An ordered monolayer of the phosphonic acid C11H23O3P (R-PO(OH)2 → RPO3H* + ½ H2, R = undec-10-enyl) on bare Cu(111) (4.55 molecules per nm², 1 per cell) was studied in optB88-vdW on rev-vdW-DF2 geometries (remark: not checked against measurements), where its reaction energy per molecule relative to the uncoated surface and gas-phase molecules (negative = favorable) equals -2.63 eV.
An ordered monolayer of the alkene C4H8 (Si-H* + R-CH=CH2 → Si-CH2CH2R*, R = ethyl) on H-passivated Si(111) surface with one H per top-layer Si (5.21 molecules per square nanometre, with 2 in the computational cell) was studied in optB88-vdW on rev-vdW-DF2 geometries (remark: not checked against measurements), where its reaction energy per molecule relative to the uncoated surface and gas-phase molecules (negative = favorable) equals -1.35 eV.
Within r²SCAN+rVV10 on rev-vdW-DF2 geometries, an ordered monolayer of the amine C12H27N (R-NH2 → RNH2*, R = dodecyl) on pristine (111) face of Cu2O (3.23 molecules per square nanometre, with 1 in the computational cell) (remark: not checked against measurements; a non-stoichiometric surface may be more stable; includes a rearrangement of the surface) is found to have a reaction energy per molecule relative to the uncoated surface and gas-phase molecules (negative = favorable) of -2.62 eV.
An ordered monolayer of the silanetriol C12H12O3Si (O-H* + R-Si(OH)3 → O-Si(OH)2R* + H2O, R = biphenyl-4-yl) on SiO2(0001) (α-quartz, 9.7 geminal SiOH/nm²) (4.87 molecules per square nanometre, with 2 in the computational cell) was studied in r²SCAN+rVV10 on rev-vdW-DF2 geometries (remark: not checked against measurements; the silanes aren't cross-linked; includes a rearrangement of the surface), where its reaction energy per molecule relative to the uncoated surface and gas-phase molecules (negative = favorable) equals -0.99 eV.
Within rev-vdW-DF2, an ordered monolayer of the thiol C18H38S (R-SH → RS* + H*, R = octadecyl, H* on a surface anion) on pristine (10-10) face of AlN (2.59 molecules per square nanometre, with 2 in the computational cell) (remark: not checked against measurements) is found to have a reaction energy per molecule relative to the uncoated surface and gas-phase molecules (negative = favorable) of -4.45 eV and a SAM formation energy per area vs the unfunctionalized surface and gas-phase precursor (favorable when negative) of -11.5 eV/nm².
Within optB88-vdW on rev-vdW-DF2 geometries, an ordered monolayer of the carboxylic acid C5H10O2 (R-COOH → RCOO* + ½ H2, R = butyl) on clean Ru(0001) single-crystal surface (3.97 molecules per square nanometre, with 1 in the computational cell) (remark: not checked against measurements) is found to have a reaction energy per molecule relative to the uncoated surface and gas-phase molecules (negative = favorable) of -1.78 eV.
An ordered monolayer of the alcohol C10H5F17O (R-OH → RO* + H*, R = 1H,1H,2H,2H-perfluorodecyl, H* on a surface anion) on clean α-Al2O3(0001) surface (2.56 molecules per square nanometre, with 1 in the computational cell) was studied in r²SCAN+rVV10 on rev-vdW-DF2 geometries (remark: not checked against measurements), where its reaction energy per molecule relative to the uncoated surface and gas-phase molecules (negative = favorable) equals -2.89 eV.
Within BEEF-vdW on rev-vdW-DF2 geometries, an ordered monolayer of the thiol C11H22S (R-SH → RS* + H*, R = undec-10-enyl, H* on a surface anion) on bare anatase TiO2(101) (2.58 molecules per nm², 1 per cell) (remark: not checked against measurements; protons moved, so the layer isn't quite the equation's product) is found to have a reaction energy per molecule relative to the uncoated surface and gas-phase molecules (negative = favorable) of -1.24 eV.
An ordered monolayer of the phosphonic acid C11H25O4P (R-PO(OH)2 → RPO3H* + H*, R = 11-hydroxyundecyl, H* on a surface anion) on bare monoclinic HfO2(-111) (4.58 molecules per nm², 2 per cell) was studied in r²SCAN+rVV10 on rev-vdW-DF2 geometries (remark: not checked against measurements; a proton has passed between the heads, so the equation gives their average form), where its reaction energy per molecule relative to the uncoated surface and gas-phase molecules (negative = favorable) equals -3.90 eV.
Within optB88-vdW on rev-vdW-DF2 geometries, an ordered monolayer of the thiol C4H10S (R-SH → RS* + ½ H2, R = butyl) on clean Ir(111) single-crystal surface (4.49 molecules per square nanometre, with 2 in the computational cell) (remark: not checked against measurements; a thicker slab probably binds a little more strongly) is found to have a reaction energy per molecule relative to the uncoated surface and gas-phase molecules (negative = favorable) of -2.01 eV.
Within BEEF-vdW on rev-vdW-DF2 geometries, an ordered monolayer of the carboxylic acid C11H5F17O2 (R-COOH → RCOO* + ½ H2, R = 1H,1H,2H,2H-perfluorodecyl) on pristine (100) face of TiN (3.2 molecules per square nanometre, with 2 in the computational cell) (remark: not checked against measurements) is found to have a reaction energy per molecule relative to the uncoated surface and gas-phase molecules (negative = favorable) of -2.90 eV and a substrate workfunction (WF) before SAM deposition of 3.14 eV.
An ordered monolayer of the thiol C2H6S (R-SH → RS* + ½ H2, R = ethyl) on bare W(110) (4.04 molecules per nm², 2 per cell) was studied in BEEF-vdW on rev-vdW-DF2 geometries (remark: not checked against measurements), where its reaction energy per molecule relative to the uncoated surface and gas-phase molecules (negative = favorable) equals -2.17 eV and its substrate workfunction (WF) before SAM deposition equals 5.07 eV.
Within BEEF-vdW on rev-vdW-DF2 geometries, an ordered monolayer of the sulfonic acid C12H26O3S (R-SO3H → RSO3* + ½ H2, R = dodecyl) on bare Co(0001) (4.76 molecules per nm², 1 per cell) (remark: not checked against measurements) is found to have a reaction energy per molecule relative to the uncoated surface and gas-phase molecules (negative = favorable) of -1.48 eV and a substrate workfunction (WF) before SAM deposition of 5.14 eV.
Within r²SCAN+rVV10 on rev-vdW-DF2 geometries, an ordered monolayer of the amine C12H27N (R-NH2 → RNH2*, R = dodecyl) on bare monoclinic WO3(001) (1.84 molecules per nm², 1 per cell) (remark: not checked against measurements) is found to have a reaction energy per molecule relative to the uncoated surface and gas-phase molecules (negative = favorable) of -2.50 eV.
An ordered monolayer of the alkyne C14H26 (Ge-H* + R-C≡CH → Ge-CH=CHR*, R = dodecyl) on Ge(100)-(2×1):H with one H per dimer Ge (3.13 molecules per square nanometre, with 1 in the computational cell) was studied in r²SCAN+rVV10 on rev-vdW-DF2 geometries (remark: not checked against measurements), where its reaction energy per molecule relative to the uncoated surface and gas-phase molecules (negative = favorable) equals -2.98 eV.
Within BEEF-vdW on rev-vdW-DF2 geometries, an ordered monolayer of the thiol C8H18S (R-SH → RS* + H*, R = octyl, H* on a surface anion) on pristine (10-10) face of GaN (3.04 molecules per square nanometre, with 1 in the computational cell) (remark: not checked against measurements) is found to have a reaction energy per molecule relative to the uncoated surface and gas-phase molecules (negative = favorable) of -2.94 eV.
Within rev-vdW-DF2, an ordered monolayer of the thiol C12H26S (R-SH → RS* + ½ H2, R = dodecyl) on clean Rh(111) single-crystal surface (5.36 molecules per square nanometre, with 1 in the computational cell) (remark: not checked against measurements) is found to have a reaction energy per molecule relative to the uncoated surface and gas-phase molecules (negative = favorable) of -2.75 eV, a SAM formation energy per area vs the unfunctionalized surface and gas-phase precursor (favorable when negative) of -14.8 eV/nm² and a substrate workfunction (WF) before SAM deposition of 5.46 eV.
Within BEEF-vdW on rev-vdW-DF2 geometries, an ordered monolayer of the thiol C18H38S (R-SH → RS* + H*, R = octadecyl, H* on a surface anion) on bare wurtzite ZnO(10-10) (4.47 molecules per square nanometre, with 3 in the computational cell) (remark: not checked against measurements) is found to have a reaction energy per molecule relative to the uncoated surface and gas-phase molecules (negative = favorable) of -2.56 eV.
Within optB88-vdW on rev-vdW-DF2 geometries, an ordered monolayer of the phosphonic acid C8H19O3P (R-PO(OH)2 → RPO3H* + ½ H2, R = octyl) on clean Ag(111) single-crystal surface (3.97 molecules per square nanometre, with 2 in the computational cell) (remark: not checked against measurements) is found to have a reaction energy per molecule relative to the uncoated surface and gas-phase molecules (negative = favorable) of -2.12 eV.
Within r²SCAN+rVV10 on rev-vdW-DF2 geometries, an ordered monolayer of the thiol C6H6S (R-SH → RS* + ½ H2, R = phenyl) on clean Mo(110) single-crystal surface (4.77 molecules per square nanometre, with 2 in the computational cell) (remark: not checked against measurements) is found to have a reaction energy per molecule relative to the uncoated surface and gas-phase molecules (negative = favorable) of -2.96 eV and a substrate workfunction (WF) before SAM deposition of 4.76 eV.
Within BEEF-vdW on rev-vdW-DF2 geometries, an ordered monolayer of the aminosilane C12H29NSi (O-H* + R-SiMe2(NMe2) → O-SiMe2R* + HNMe2, R = octyl) on β-Si3N4(0001) with 6.0 OH and 6.0 NH per nm² (2 molecules per nm², 1 per cell) (remark: not checked against measurements) is found to have a reaction energy per molecule relative to the uncoated surface and gas-phase molecules (negative = favorable) of -1.34 eV.
Within r²SCAN+rVV10 on rev-vdW-DF2 geometries, an ordered monolayer of the carboxylic acid C9H18O2 (R-COOH → RCOO* + ½ H2, R = octyl) on clean Au(111) single-crystal surface (3.92 molecules per square nanometre, with 2 in the computational cell) (remark: not checked against measurements; without the herringbone reconstruction) is found to have a reaction energy per molecule relative to the uncoated surface and gas-phase molecules (negative = favorable) of -0.38 eV and a substrate workfunction (WF) before SAM deposition of 5.30 eV.
An ordered monolayer of the carboxylic acid C5H10O2 (R-COOH → RCOO* + H*, R = butyl, H* on a surface anion) on clean (-111) surface of monoclinic ZrO2 (2.25 molecules per square nanometre, with 1 in the computational cell) was studied in optB88-vdW on rev-vdW-DF2 geometries (remark: not checked against measurements), where its reaction energy per molecule relative to the uncoated surface and gas-phase molecules (negative = favorable) equals -2.94 eV.